Formula	System	Functional	Remark	kB T² d ln k/dT for the reaction from the adsorbed state at 250 °C [eV]	log10(k/s⁻¹) from the adsorbed state at 250 °C	log10 of the forward turnover frequency in s⁻¹ at 250 °C, neglecting the reverse reaction
aminated monoclinic HfO2(001) with 3.8 × 10¹⁴ cm⁻² bridging NH2 and 3.8 × 10¹⁴ cm⁻² bridging OH	reaction MoF6 → MoF5* + F*, lateral cell area 1.06 nm², under 10 Pa of gas	transition-state theory on rev-vdW-DF2//r²SCAN+rVV10	this method missed its lab check on sticking probabilities; includes a surface proton's move; other bonds change too; the slab has a lower form	0.28	10.1	4.0